Computed values

| Crystal | Symmetry | System | Method | Calculated band gap [eV] |
|---|---|---|---|---|
| tetragonal intermetallic NbPt8 | #139 | (001) surface, 7.8 Å film | hybrid DFT (HSE06) | 0.00 |
| Ag2HgGeSe4 | I-42m | (100) surface, 8.8 Å film | DFT (PBEsol) | 0.53 |
| tetragonal K2NiO2 (potassium nickel oxide) | #139 | (110) surface, 11.1 Å film | DFT (PBEsol) | 0.85 |
| tetragonal intermetallic Nb5WMn4 | #123 | - | vdW-DF2 | 0.00 |
| Ti2Mo3Si4 | P21/c | (100) surface, 12.3 Å film | r²SCAN+SOC | 0.00 |
| V4WIr5 | P4/mmm | (110) surface, 5.8 Å film | HISS | 0.00 |
| orthorhombic Hf2IrSi2 (hafnium iridium silicide) | #71 | (100) surface, 7.5 Å film | hybrid DFT (HSE06) | 0.00 |
| Ba2Au6ZnGa | R-3m | (10-10) surface, 7.9 Å film | hybrid DFT (HSE06) | 0.00 |
| monoclinic Hf3Zr3Zn2O2 (hafnium zirconium zinc oxide) | #8 | - | hybrid DFT (HSE06) | 0.00 |
| monoclinic Ti3C2O | #12 | - | hybrid DFT (HSE06) | 0.00 |
| orthorhombic Sn2GeSiO8 | #44 | (100) surface, 9.7 Å film | HSEsol | 3.09 |
| AcOBr | P4/nmm | - | r²SCAN+D3(BJ)-ATM | 4.68 |